* bare W(110), HfCl4 adsorbed on a full inhibitor layer of diethyl sulfide (bound by Et2S → C2H5S* + C2H5*; 2.7 per nm²), 1.48 nm² cell, gas at 10 Pa: transition-state theory on r2SCAN+rVV10 (remark: not checked against measurements; with estimated vibrations) log10 of the fractional coverage of physisorbed or chemisorbed intact molecules in equilibrium with the gas at 250 °C, not counting reactions -8.5